Calculated properties

Calculations on the (010) facet of WPtNi (Imm2, no. 44) (9.4 Å thick film) with DFT (PBEsol) yield a DOS within ~0.2 eV of E_F of 0.934 states/eV per atom.